First-principles data

(0001) D024 Pd3Zr surface, 11.5 Å film by PET-OMat-S (machine-learned potential) => surface energy per unit area 1.52 J m-2
(10-10) hexagonal CuHf6Te2 surface (P-62m), 19.5 Å film by r2SCAN+D3(BJ)-ATM => surface energy per unit area 1.57 J m-2
(100) tetragonal AlCuPt2 surface (I4/mmm), 8.0 Å film by SOGGA => surface energy per unit area 2.35 J m-2
(100) orthorhombic Au2Se4SiSr surface (I222), 6.6 Å film by HISS (remark: doubtful: it includes the strain energy of another functional's geometry) => surface energy per unit area 0.30 J m-2